DFT results

We ran HSE06//r2SCAN+rVV10 on amorphous SiO2 with 4.1 F per nm² (remark: one small patch, and a learned potential made the glass; the surface is metastable, as it has a lower form; a thin slab's edges, which may be those of its other face) and found that its conduction band minimum relative to the vacuum level is -2.16 eV. We ran r2SCAN+rVV10 on fluorinated bixbyite In2O3(111), with 10.1 F per nm² (remark: one of several forms of this termination; a thin slab's edges, which may be those of its other face) and found that its conduction band minimum relative to the vacuum level is -6.11 eV. When bare rutile TiO2(110) is calculated with HSE06//r2SCAN+rVV10 (remark: a thin slab's edges, which may be those of its other face), the conduction band minimum relative to the vacuum level is -4.88 eV.